DFT results

- defect complex V_O + 2 F near the heterointerface of an amorphous HfO₂ film on amorphous SiO₂, 5.5 Å into the a-HfO₂ from interface 1: HSE06 hybrid DFT (remark: one site in one model; not checked against measurements) F binding energy, positive when bound, referenced to 2 separate F_i 4.7 Å into a-HfO₂, EF at the CBM of a-HfO₂ -0.70 eV